First-principles data

Task: estimate the GGA-PBE result for CuHf₂Pt (space group P4/mmm) (remark: doubtful).
Answer: electronic DOS in a window of about ±0.2 eV centered on the Fermi energy 0.769 states/eV per atom